Simulation summary

the reaction SiH3SiHSiH3* → SiH3SiH* + SiH3* on Co/Si-terminated CoSi2(110)
functional: harmonic transition-state theory on r2SCAN+rVV10//rev-vdW-DF2
remark: the same calculation in rev-vdW-DF2 missed its lab check on barriers; an adsorbate has partly split; the barrier may be far too high, as the path may not begin at the reactant's lowest pose; no saddle, as the path falls straight to the products
log10 of the forward rate constant in s⁻¹ (200 °C): 3.7
log10 of the forward rate constant in s⁻¹ (300 °C): 5.4
log10 of the forward rate constant in s⁻¹ (400 °C): 6.6

surface reaction CC(O)C(O)O_ads → CCO_ads + CO2_ads over Cu(111)
functional: harmonic transition-state theory on optB88-vdW//rev-vdW-DF2
remark: the same calculation in rev-vdW-DF2 missed its lab check on barriers
log10 of the forward rate constant in s⁻¹ (200 °C): 12.7
log10 of the forward rate constant in s⁻¹ (300 °C): 12.8
log10 of the forward rate constant in s⁻¹ (400 °C): 12.9
log10 of the backward rate constant in s⁻¹ (300 °C, per site at unit coverages): -4.1

reaction Ta((CH3)3CN)(N(CH3)2)2(NH3)* → Ta((CH3)3CN)(N(CH3)2)2* + NH3* on N-terminated ε-TaN(10-11)
functional: harmonic transition-state theory on rev-vdW-DF2
remark: this method missed its lab check on barriers
log10 of the forward rate constant in s⁻¹ (200 °C): 10.2
log10 of the forward rate constant in s⁻¹ (300 °C): 10.9
log10 of the forward rate constant in s⁻¹ (400 °C): 11.4
log10 of the backward rate constant in s⁻¹ (300 °C, per site at unit coverages): -3.0

the reaction Al(C2H5)3Cl* → Al(C2H5)3* + Cl* on Al/Rh-terminated RhAl(110)
functional: harmonic transition-state theory on optB88-vdW//rev-vdW-DF2
remark: the same calculation in rev-vdW-DF2 missed its lab check on barriers; the barrier may be too low, as DFT didn't follow the whole path
log10 of the forward rate constant in s⁻¹ (200 °C): 10.4
log10 of the forward rate constant in s⁻¹ (300 °C): 10.9
log10 of the forward rate constant in s⁻¹ (400 °C): 11.2
log10 of the backward rate constant in s⁻¹ (300 °C, per site at unit coverages): 7.1

surface reaction CH3NH_ads → CH3_ads + NH_ads over Mo(110)
functional: harmonic transition-state theory on optB88-vdW//rev-vdW-DF2
remark: the same calculation in rev-vdW-DF2 missed its lab check on barriers
log10 of the forward rate constant in s⁻¹ (200 °C): 0.8
log10 of the forward rate constant in s⁻¹ (300 °C): 3.0
log10 of the forward rate constant in s⁻¹ (400 °C): 4.5
log10 of the backward rate constant in s⁻¹ (300 °C, per site at unit coverages): -9.0

the reaction SiBr2I2* → SiBr2I* + I* on Si-terminated hexagonal MoSi2(10-11)
functional: harmonic transition-state theory on rev-vdW-DF2
remark: this method missed its lab check on barriers; the surface itself rearranges; no saddle, as the path falls straight to the products
log10 of the forward rate constant in s⁻¹ (200 °C): 11.9
log10 of the forward rate constant in s⁻¹ (300 °C): 12.1
log10 of the forward rate constant in s⁻¹ (400 °C): 12.2
log10 of the backward rate constant in s⁻¹ (300 °C, per site at unit coverages): -0.6
log10 of the reaction probability per collision from the gas (300 °C): -0.3

reaction chain-C6* → CCCCC* + C* on Ru/Si-terminated CsCl-type RuSi(110), chain-C6: a chain of bare carbon atoms
functional: harmonic transition-state theory on rev-vdW-DF2
remark: this method missed its lab check on barriers; the surface itself rearranges; a much lower path may exist
log10 of the forward rate constant in s⁻¹ (200 °C): -8.3
log10 of the forward rate constant in s⁻¹ (300 °C): -4.6
log10 of the forward rate constant in s⁻¹ (400 °C): -2.0
log10 of the backward rate constant in s⁻¹ (300 °C, per site at unit coverages): 0.8

the reaction CH3NH2* → CH2NH2* + H* on Si-terminated TiSi(210) (axes b < c < a)
functional: harmonic transition-state theory on optB88-vdW//rev-vdW-DF2
remark: the same calculation in rev-vdW-DF2 missed its lab check on barriers
log10 of the forward rate constant in s⁻¹ (200 °C): 0.0
log10 of the forward rate constant in s⁻¹ (300 °C): 2.1
log10 of the forward rate constant in s⁻¹ (400 °C): 3.7
log10 of the backward rate constant in s⁻¹ (300 °C, per site at unit coverages): 8.0
log10 of the reaction probability per collision from the gas (300 °C): -2.7